First-principles data

## hexagonal NaIrTe2 (sodium iridium telluride) (P63/mmc, hexagonal), +1.5% biaxial strain in (0001), no Poisson relaxation
DFT (PBEsol) results
remark: without LO-TO splitting
top optical phonon: 177 cm⁻¹

## tetragonal Mg4RhAg intermetallic (P4/mmm, tetragonal)
MACE-MPA-0 (machine-learned potential) results
remark: without LO-TO splitting
top optical phonon: 312 cm⁻¹

## orthorhombic Nb2Pd3 intermetallic (Immm, orthorhombic), uniaxial [010] strain of +3%
MACE-MPA-0 (machine-learned potential) results
remark: without LO-TO splitting
top optical phonon: 181 cm⁻¹

## trigonal InGa3N3Sb (P3m1, trigonal)
hybrid DFT (HSE06) results
remark: without LO-TO splitting
top optical phonon: 703 cm⁻¹